Calculated properties

Compound & Symmetry & System & Method & Remark & E_surf [J m⁻²] \\
\hline
orthorhombic AuPtCa2 & Amm2 & (010)-oriented surface, 7.8 Å film & r2SCAN+SOC & doubtful: it includes the strain energy of another functional's geometry & 0.94 \\
tetragonal PdRb2H4 & I4/mmm & (100)-oriented surface, 9.0 Å film & PET-OMAD-S (machine-learned potential) & - & 0.23 \\